wurtzite GaN, iron-vacancy pair (Fe(Ga)–V(N)), total magnetic moment 4 μB for q = +2 and 5 μB for q = +1 by DFT-HSE06 (remark: from an extrapolated curve; such barriers missed their lab check, and real ones can be far lower) → height of the crossing point above the initial-state minimum in the configuration coordinate diagram, electron capture at q = +2 0.52 eV
reaction Al(CH3CH(CH2)CH3)3* → Al(CH3CH(CH2)CH3)2* + CH3CH(CH2)CH3* on Al-terminated θ-CuAl2(001) precovered with 1.6 Me-amd per nm², 1.83 nm² cell, Me-amd: N,N'-dimethylacetamidinate by harmonic transition-state theory on rev-vdW-DF2 (remark: this method missed its lab check on clean surfaces' barriers; may be too fast, as any rise to the separated fragments isn't counted) → log10 of the forward rate constant in s⁻¹ at 200 °C 9.5, log10 of the forward rate constant in s⁻¹ at 300 °C 10.0, log10 of the forward rate constant in s⁻¹ at 400 °C 10.3, log10 of the reactive uptake coefficient at 300 °C, excluding site blocking by the layer 0.0
HfO₂ (Pca2₁, No. 29), polar orthorhombic structure with a > c > b, pulled along [010], all other stress components relaxed to zero by HSE06 on r2SCAN geometries (remark: the same calculation in r2SCAN missed its lab check) → ideal strength in tension, estimated at the strain where the r2SCAN stress peaks 42.3 GPa
BAs (F-43m, No. 216), sheared along [001] on (110), cell otherwise free to relax by DFT-r2SCAN → lowest phonon frequency on a small supercell's q-grid at shear strain γ = 21% (zone-center acoustic modes omitted, negative for an unstable mode) 4.36 THz
TiN (Fm-3m), Sn migration by the vacancy mechanism, on N's site, paired with a vacancy of N, rich limits set by the pure elements or spontaneous vacancies, ignoring other compounds by PBEsol on r2SCAN geometries (remark: the same calculation in r2SCAN missed its lab check; diffusion in real samples may be far faster) → activation energy of diffusion with equilibrium vacancies, Ti-rich 2.85 eV, activation energy of diffusion with equilibrium vacancies, N-rich 5.39 eV
N2 adsorbed on Ru(0001) precovered with 2.9 CH2CHCH2 per nm², 1.02 nm² cell by rev-vdW-DF2 → shortest interfacial N–Ru bond, adsorbate N to surface Ru 1.94 Å, r(N–N) within the adsorbate 1.13 Å
gaseous GaMe(nPr), name: methyl(propyl)gallium by G0W0@ωB97X-D3(BJ)//ωB97X-D3(BJ) (remark: not checked against measurements) → binding energy of occupied level 13 counted down from the HOMO, degenerate levels counted once 21.8 eV, binding energy of occupied level 14 counted down from the HOMO, degenerate levels counted once 21.8 eV, binding energy of occupied level 15 counted down from the HOMO, degenerate levels counted once 25.2 eV, binding energy of occupied level 16 counted down from the HOMO, degenerate levels counted once 25.3 eV, binding energy of occupied level 17 counted down from the HOMO, degenerate levels counted once 25.6 eV
a free-standing (101) film of 6 cation layers cut from tetragonal (P42/nmc) ZrO2, indexed on a 3.6 × 3.6 × 5.2 Å cell, with 2 H2O taken up on each face, doped with 2 Y for Zr and 1 O vacancy per 45 Å² cell, dopants in the second cation layer by r2SCAN+rVV10 (remark: not checked against measurements; includes a lasting rearrangement of the host; sensitive to the arrangement of H; the k-mesh can miss a band edge) → ionization energy (IE) on the side nearer the dopant atoms 6.12 eV, IE (face away from the dopants) 6.88 eV, E_vac − E_CBM at the surface near the dopants 1.85 eV, χ (surface far from the dopants) 2.61 eV, calculated VBM–CBM gap (counting any surface states) 4.27 eV
α-Al₂O₃, germanium-magnesium pair (Ge(Al)–Mg(Al)), charge +1, spin 1/2, about C1 symmetry, nucleus: Al with 6 O at 1.83 to 2.01 Å, 1.85 Å from the atom with the most spin by DFT-HSE06 (remark: HSE06, which gave the structure, may spread the hole too far; the isotropic part lacks core polarization) → isotropic component of the aluminum-27 hyperfine interaction -22.0 MHz, b(²⁷Al) = (A∥ − A_iso)/2 0.98 MHz
wurtzite ZnO (P63mc), Os on Zn's site, net spin 1 μB at charge +3 and 0 μB at charge +2 by DD-r2SCAN (remark: such values missed their lab check) → energy released on relaxing charge state +3 from the equilibrium geometry of charge state +2 to its own 0.86 eV, Huang–Rhys factor S for relaxation in charge state +3 from the geometry of charge state +2 24, effective mode energy in charge state +3, one-dimensional +3/+2 configuration coordinate 32 meV, energy released on relaxing charge state +2 from the equilibrium geometry of charge state +3 to its own 0.92 eV, Huang–Rhys factor S for relaxation in charge state +2 from the geometry of charge state +3 24, effective mode energy in charge state +2, one-dimensional +3/+2 configuration coordinate 33 meV
amorphous Ga-Zn oxide (Ga:Zn = 1:1), Zn atom (bonded to 4 O; 2.40 Å from the defect) at interstitial H (charge -1; as a hydroxyl; nearest metals Zn at 2.4 Å, Ga at 2.5 Å, Ga at 2.6 Å, Zn at 2.6 Å and Ga at 2.9 Å) by DFT-r2SCAN (remark: such values missed their lab check; a learned potential made the glass; metals trap two of the electrons; the sign means little, as η is near 1) → ⁶⁷Zn quadrupole coupling constant (C_Q) 16.0 MHz, electric field gradient asymmetry parameter 0.94
gaseous MnEt(CO)5⁺, cation of: pentacarbonyl(ethyl)manganese by ωB97M-V//ωB97X-D3(BJ) → ground-state multiplicity 2